Calculated properties

Formula	Space group	Theory	Remark	Intrinsic carrier concentration at 300 K [cm⁻³]	Intrinsic carrier concentration at 600 K [cm⁻³]	Intrinsic carrier concentration at 900 K [cm⁻³]
BiCu2AlSe4	I-42m	HSE06 + SOC	-	2.5e+16	2.7e+18	1.6e+19
Zr2InC MAX phase	P6_3/mmc, #194	r2SCAN + SOC	The undoped crystal's own electrons and holes change the coefficient by 10 μV/K or more up to 10²¹ per cm³ at 300 K, up to 10²¹ at 600 K and up to 10²¹ at 900 K, and the second set's often at heavier doping and lower temperature too. Those values hang on the overlap, and on giving electrons and holes the same relaxation time. r2SCAN can close a real gap. HSE06 gives these bands no gap	8.1e+21	8.1e+21	8.1e+21